First-principles data

PBEsol predicts that Bi substituting for Ge (site 2 of 2) in Ge5SiN8 [I-4] (1 in 10) (remark: doubtful: it includes the strain energy of another functional's geometry) has a substitution energy E_sub of 4.58 eV.

WC gives a molybdenum-on-tungsten substitution in Li2 O6 Ti1 W1 [#146] (substitution level 1/4) (remark: doubtful: it includes the strain energy of another functional's geometry) a substitution energy E_sub of 1.02 eV.

PET-OMat-S+D3(BJ) (machine-learned potential) predicts that Cl substituting for Se in Li3PSeS3 [Cm] (1 in 8) has a substitution energy E_sub of -0.87 eV.

PBEsol predicts that Pb substituting for Nb (site 1 of 3) in HfTa2Nb3N6 [Pm] (1 in 6) has a substitution energy E_sub of 5.94 eV.

PBE predicts that an aluminum-on-tin substitution in 2H-SnS2 [#164] (-1.2% (0001) epitaxial strain, dopant fraction 1/9) (remark: doubtful: it includes the strain energy of another functional's geometry) has a substitution energy E_sub of -0.35 eV.

LDA gives a lead-on-antimony substitution (next to 6 Se) in Ge1 Sb2 Se2 Te2 [#160] (substitution level 1/8) (remark: doubtful: it includes the strain energy of another functional's geometry) a substitution energy E_sub of -0.57 eV.

LDA predicts that Br substituting for Te (3-fold site) in GeBi2Te4 [R-3m] (1 in 16) (remark: doubtful: it includes the strain energy of another functional's geometry) has a substitution energy E_sub of -0.45 eV.

LDA predicts that Sn substituting for Al in AlCu [R-3m] (1 in 16) (remark: doubtful: it includes the strain energy of another functional's geometry) has a substitution energy E_sub of 1.14 eV.

PBE predicts that V substituting for Nb (site 2 of 2) in TaNb3Al12 [Pmmm] (1 in 6) has a substitution energy E_sub of 0.63 eV.

MACE-MPA-0+D3(BJ) (machine-learned potential) predicts that Pb substituting for Ga in Cu2GaAlO4 [P-3m1] (1 in 4) has a substitution energy E_sub of 4.57 eV.

r²SCAN predicts that an oxygen-on-nitrogen substitution (site 2 of 4) in alpha-Si3N4 [#159] (substitution level 1/16) (remark: doubtful: it includes the strain energy of another functional's geometry) has a substitution energy E_sub of 1.81 eV.

PBEsol predicts that a lithium-on-copper substitution in Cu1 S1 [#131] (substitution level 1/16) has a substitution energy E_sub of -1.35 eV.

rev-vdW-DF2 predicts that Si substituting for Ge (site 5 of 7) in Ge7C [P3m1] (1 in 28) (remark: doubtful: it includes the strain energy of another functional's geometry) has a substitution energy E_sub of -0.36 eV.

MACE-MPA-0 (machine-learned potential) gives an arsenic-on-carbon substitution in C1 In4 N3 [#221] (substitution level 1/4) a substitution energy E_sub of -0.75 eV.

r²SCAN predicts that a tungsten-on-titanium substitution in Al1 Ti1 [#187] (substitution level 1/18) (remark: doubtful: it includes the strain energy of another functional's geometry) has a substitution energy E_sub of 0.12 eV.

PBE+D3(BJ) gives a phosphorus-on-sulfur substitution (next to 2 Sn and 1 Ta) in S2 Se2 Sn1 Ta1 [#6] (substitution level 1/8) a substitution energy E_sub of 1.57 eV.